First-principles data

1. monoclinic HfO2 (space group P21/c), Ca on Hf's site, net spin 1 μB at charge -1 and 0 μB at charge -2: DD-r²SCAN (remark: one charge is never the lowest (negative U); such values missed their lab check) vertical emission energy for radiative electron capture at charge state -1 3.77 eV